Computed values

wurtzite-phase Al0.86B0.14N (0001) layer between two grounded W-terminated WN (0001) contacts, 8 cation planes thick, ordered alloy with zigzag chains of the rarer cation, NiAs-type WN strained to fit the film, single domain, at the interface that the polarization points away from by r2SCAN+rVV10 (remark: not checked against measurements; the electrode is strained by up to 5.5%; an interface reacted) → interfacial N–W contact density (N in the film, W in the electrode) 23.3 per nm², min. contact length (film N to electrode W) 2.18 Å, average N(film)–W(electrode) contact distance 2.35 Å, interfacial Al–W contact density (Al in the film, W in the electrode) 26.9 per nm², min. contact length (film Al to electrode W) 2.71 Å, average Al(film)–W(electrode) contact distance 3.02 Å